Within r2SCAN+rVV10, the cubic Ni (110)/tetragonal CrO2 (100) interface is found to have an interfacial work of separation of 2.54 J/m^2, a shortest film–substrate distance of 1.90 Å and a work function of Ni minus that of CrO2 of -2.12 eV.
monoclinic Y2GeO5 (10-1)/monoclinic ZrO2 (11-1) was studied in r2SCAN+rVV10 with HSE06 band edges, where its VBM of Y2GeO5 relative to ZrO2 equals -0.485 eV and its CBM of Y2GeO5 relative to ZrO2 equals 0.175 eV.